Calculated properties

When rhombohedral MgZnO2 (No. 160) (+2.4% biaxial strain in the (0001) plane, other dimensions held) is calculated with PBEsol+D3(BJ), the electron effective mass m* is 0.23 mₑ.
We ran r2SCAN meta-GGA on cubic Ge2ZrTiO6 (No. 225) and found that its electron effective mass m* is 0.29 mₑ.
We ran DFT-LDA on BaSnS2 (P21/c) and found that its electron effective mass m* is 0.35 mₑ.
We ran DFT-LDA on orthorhombic GeO (No. 36) (at 2 GPa) and found that its electron effective mass m* is 0.31 mₑ.
When triclinic CsRbLu2Se4 (No. 1) is calculated with PBE+D3(BJ) (remark: doubtful), the electron effective mass m* is 0.47 mₑ.
We ran PBE+D3(BJ) on orthorhombic AlB7N8 (No. 42) (at 1 GPa) and found that its electron effective mass m* is 0.87 mₑ.
When chalcopyrite MgSiN2 (+1% uniaxial strain along [001]) is calculated with DFT (PBE), the electron effective mass m* is 0.42 mₑ.
We ran GLLB-SC on Na2SrSnO4 (P-6m2) (+1.6% uniaxial strain along [0001], other dimensions held) and found that its electron effective mass m* is 0.65 mₑ.
We ran r2SCAN meta-GGA on orthorhombic Sr2HfTiO6 (No. 38) and found that its electron effective mass m* is 2.69 mₑ.
When orthorhombic Rb2Au2Zr2PN3 (No. 42) is calculated with DFT (PBEsol) (remark: doubtful), the electron effective mass m* is 0.26 mₑ.
We ran r2SCAN meta-GGA on KTaO3 (Pnma) and found that its electron effective mass m* is 0.92 mₑ. Measurements on KTaO3 (phase not stated) find an electron mass of 0.8 m_e (n-type, slightly oxygen-deficient, from transport, transport measurements).
When rhombohedral AsSbSe2Te (No. 160) is calculated with DFT-LDA (remark: doubtful: the gap is so narrow that the bands may be inverted), the electron effective mass m* is 0.16 mₑ.
We ran DFT (PBE) on YLuSe2F2 (R-3m) (+1.6% biaxial strain in the (0001) plane, other dimensions held) and found that its electron effective mass m* is 0.54 mₑ.
When rhombohedral AlGa3O6 (No. 146) is calculated with DFT-LDA, the electron effective mass m* is 0.28 mₑ.
We ran DFT (PBEsol) on orthorhombic K3LiGe4 (No. 62) and found that its electron effective mass m* is 0.38 mₑ.
We ran DFT (PBE) on In2GaAlN4 (P3m1) (-1% biaxial strain in the (0001) plane) and found that its electron effective mass m* is 0.10 mₑ.
When an ultrathin sheet of SnSe2 (+1.5% biaxial strain in its plane) is calculated with DFT (PBE), the electron effective mass m* is 0.34 mₑ.
We ran DFT (PBE) on orthorhombic ZrTi3O8 (No. 21) and found that its electron effective mass m* is 0.69 mₑ.
When cubic CaTiO3 (No. 221) is calculated with PBEsol+U, the electron effective mass m* is 0.59 mₑ.
We ran DFT (PBE) on GaAl2Sb3 (Imm2) (+1% uniaxial strain along [010]) and found that its electron effective mass m* is 0.04 mₑ.
When 4H-SiC is calculated with DFT-LDA, the electron effective mass m* is 0.36 mₑ. Experiment gives SiC (P63mc) an electron mass of 0.36 m_e (4H, 300 K).
We ran DFT (PBEsol) on tetragonal KLaHf2O6 (No. 121) (remark: doubtful) and found that its electron effective mass m* is 2.03 mₑ.
When Mg2Zn3O5 (R3m) is calculated with vdW-DF2, the electron effective mass m* is 0.23 mₑ.
We ran SCAN on monoclinic GaAsP2S6 (No. 4) and found that its electron effective mass m* is 0.85 mₑ.
When a sheet of SnBrI (on the lattice of PbBrI) is calculated with PW91, the electron effective mass m* is 0.30 mₑ.
We ran DFT (PBE) on orthorhombic K2TeOF4 (No. 63) and found that its electron effective mass m* is 1.53 mₑ.
We ran r2SCAN meta-GGA on hexagonal GeSnO4 (No. 186) and found that its electron effective mass m* is 0.32 mₑ.
We ran DFT (PBEsol) on tetragonal MgLaYO4 (No. 107) and found that its electron effective mass m* is 0.53 mₑ.
We ran LDA+SOC on trigonal Ga3P2As (No. 156) (+0.8% biaxial strain in the (0001) plane) and found that its electron effective mass m* is 0.08 mₑ.
We ran LAK on orthorhombic Rb2Pd3Se4 (No. 70) and found that its electron effective mass m* is 0.81 mₑ.
When rhombohedral Sc2YGa2N5 (No. 160) is calculated with LAK, the electron effective mass m* is 0.47 mₑ.
When cubic perovskite BaTiO3 (-1.2% uniaxial strain along [110]) is calculated with TPSS (remark: doubtful: the result may have an error that comes from the set-up or the analysis), the electron effective mass m* is 0.60 mₑ. Measurements on unstrained BaTiO3 (P4mm) find an electron mass of 6.5 m_e.